First-principles data

diamond cubic Si, Ru in an interstitial position (Ru$_{\mathrm{i}}$), charge -1, spin 1/2, about D2d symmetry, nucleus: Si with 4 Si at 2.35 to 2.36 Å, 4.48 Å from the atom with the most spin, mean of 4 alike / PBEsol on HSE06 geometries (remark: the isotropic part lacks core polarization) / isotropic ²⁹Si hyperfine coupling a 0.22 MHz / axial ²⁹Si hyperfine coupling b (A∥ = a + 2b) -0.25 MHz